Calculated properties

- Cd3ZnS3Se [R3m]: r2SCAN (remark: doubtful: it includes the strain energy of another functional's geometry) E_form -0.65 eV/atom